- clean MgO(100), F atom (in F5W; bonded to W, and to Mg of the surface; one of 3 alike) of the adsorbed product of the step WF6 → WF5* + F*, surface coverage 0.71 nm⁻²: r2SCAN ΔSCF on r2SCAN+rVV10 geometries (remark: its lab check passed, but had no case like this; the product may have lower forms) binding energy Eb of the fluorine 1s level with respect to the vacuum level of the surface without adsorbates (calibrated to one measured line) 689.42 eV
- Si [Fd-3m], interstitial Si at the 90° Shockley partial, Burgers vector 1/6⟨112⟩, line along ⟨110⟩, glide plane (111), core structure: glide set, with the single-period reconstruction, one defect per 15.4 Å of line: DFT-r2SCAN (remark: this method missed its lab check; may include the metastable core's own relaxation) defect–dislocation interaction energy, attraction counted as positive, Fermi energy 0.08 eV above the valence band edge 1.42 eV, defect–dislocation interaction energy, attraction counted as positive, Fermi energy 0.59 eV above the valence band edge 2.19 eV
- the gas-phase protolysis AlH(CH3)2 + CH3C(O)OH → AlH(CH3C(O)O)(CH3) + CH4: CCSD(T)//ωB97X-D3(BJ) heat of reaction ΔH at 298 K -223.2 kJ/mol
- Si2CN4 [#41], Be dopant on a C site, Δμ_Be = -2.6 eV, Δμ_C = 0 eV, relative to the elemental phases: r2SCAN with HSE06 band edges (remark: the host itself is unstable; the chemical potentials are unsure; not converged with the cell's size; not checked against measurements) E_form at the VBM (q = +1) 4.60 eV, E_form at the VBM (q = 0) 5.39 eV, E_form at the VBM (q = -1) 7.55 eV, E_form at the VBM (q = -2) 10.68 eV, E_form (EF at midgap) 4.66 eV